r2SCAN+rVV10 predicts that hydroxylated monoclinic HfO2(001), with 7.6 bridging OH per nm², after replacing 7.6 OH per nm² by Br (1.05 nm² cell) (remark: from a provisional projection) has an ICOHP_avg,before of retained Hf–O back bonds for surface Hf that ends up bonded to 1 added Br of -4.33 eV and a final-state average ICOHP of the unbroken back bonds to O of surface Hf atoms having 1 added Br neighbours of -5.32 eV.
r2SCAN+rVV10 predicts that rearranged OH-terminated amorphous Al2O3 after adsorption of 3.6 HF/nm² (1.11 nm² supercell) (remark: a rebuilt layer, which a real surface needn't reach; from a provisional projection; one patch of a glass that a learned potential made) has an ICOHP_avg,before of retained Al–O back bonds for surface Al that ends up bonded to 1 added F of -5.08 eV and a final-state average ICOHP of the unbroken back bonds to O of surface Al atoms having 1 added F neighbours of -5.07 eV.
r2SCAN+rVV10 gives hydroxylated α-quartz SiO2(0001) (9.7 geminal silanols/nm²) after adsorption of 5.6 HF/nm² (1.44 nm² supercell) (remark: from a provisional projection) an ICOHP_avg,before of retained Si–O back bonds for surface Si that ends up bonded to 1 added F of -8.92 eV and a final-state average ICOHP of the unbroken back bonds to O of surface Si atoms having 1 added F neighbours of -9.16 eV.
r2SCAN+rVV10 gives HCl-modified wurtzite ZnO(10-10) (6.0 molecules/nm² adsorbed on the clean surface) (1.34 nm² supercell) (remark: from a provisional projection) an ICOHP_avg,before of retained Zn–O back bonds for surface Zn that ends up bonded to 2 added Cl of -2.41 eV and a final-state average ICOHP of the unbroken back bonds to O of surface Zn atoms having 2 added Cl neighbours of -1.58 eV.
r2SCAN+rVV10 predicts that initially clean bixbyite In2O3(111) after adsorption of 1.7 HF/nm² (1.78 nm² supercell) (remark: from a provisional projection) has an ICOHP_avg,before of retained In–O back bonds for surface In that ends up bonded to 1 added F of -3.83 eV and a final-state average ICOHP of the unbroken back bonds to O of surface In atoms having 1 added F neighbours of -3.46 eV.
r2SCAN+rVV10 gives amorphous InGaZnO4 with 0.9 oxygen atoms per nm² of its clean surface exchanged for chlorine at 2 Cl per O (1.16 nm² supercell) (remark: from a provisional projection; one patch of a glass that a learned potential made) an ICOHP_avg,before of retained Zn–O back bonds for surface Zn that ends up bonded to 1 added Cl of -1.87 eV and a final-state average ICOHP of the unbroken back bonds to O of surface Zn atoms having 1 added Cl neighbours of -1.85 eV.
r2SCAN+rVV10 predicts that HBr-adsorbed rutile TiO2(110) (surface density 1.7 HBr nm⁻², no preadsorbed species) (1.15 nm² supercell) (remark: from a provisional projection; sensitive to the slab's thickness) has an ICOHP_avg,before of retained Ti–O back bonds for surface Ti that ends up bonded to 1 added Br of -4.71 eV and a final-state average ICOHP of the unbroken back bonds to O of surface Ti atoms having 1 added Br neighbours of -3.90 eV.
r2SCAN+rVV10 predicts that rearranged bare β-Ga2O3(010) after HCl adsorption to a coverage of 7.3 nm⁻² (1.37 nm² supercell) (remark: a rebuilt layer, which a real surface needn't reach; from a provisional projection) has a pre-modification ⟨ICOHP(Ga–O)⟩ over unbroken backbonds of outward-displaced surface Ga coordinated by 3 added Cl of -6.73 eV and a mean ICOHP of unbroken Ga–O backbonds after surface modification (lifted surface Ga bound to 3 added Cl) of -4.30 eV.
r2SCAN+rVV10 predicts that initially bare m-ZrO2(-111) after substitution of 6.8 O/nm² by 2 Cl per O removed (1.33 nm² supercell) (remark: a rebuilt layer, which a real surface needn't reach; from a provisional projection) has an ICOHP_avg,before of retained Zr–O back bonds for surface Zr that ends up bonded to 2 added Cl of -3.87 eV and a final-state average ICOHP of the unbroken back bonds to O of surface Zr atoms having 2 added Cl neighbours of -4.30 eV.